Calculated properties

GeF4 adsorbed on the clean Cu(111) surface, molecular adsorbate, areal density 1.14 nm⁻²; rev-vdW-DF2 (remark: at best metastable, as a reacted form is lower in r2SCAN+rVV10); shortest bond from adsorbate Ge to surface Cu 2.35 Å